Compound; Space group; System; Functional; Remark; Result
cubic AlNi; Pm-3m; Ti in solid solution, rich limits set by the pure elements or spontaneous vacancies, ignoring other compounds; DFT-r2SCAN; "this method missed its lab check; this route is in doubt"; "Q (V_Ni mechanism, equilibrium, Ni-rich, from the most stable site) 6.58 eV; activation energy for Al-vacancy-mediated diffusion at equilibrium under Ni-rich conditions, referenced to the most stable site 2.90 eV; activation energy for Ni-vacancy-mediated diffusion at equilibrium under Al-rich conditions, referenced to the most stable site 3.41 eV; Q (V_Al mechanism, equilibrium, Al-rich, from the most stable site) 3.96 eV"
orthorhombic NiSi; Pnma; Mo in solid solution, rich limits set by the pure elements or spontaneous vacancies, ignoring other compounds; RPBE on r²SCAN geometries; the same calculation in r2SCAN missed its lab check; "Q (V_Ni mechanism, equilibrium, Ni-rich, from the most stable site) 3.74 eV; activation energy for Ni-vacancy-mediated diffusion at equilibrium under Si-rich conditions, referenced to the most stable site 2.82 eV"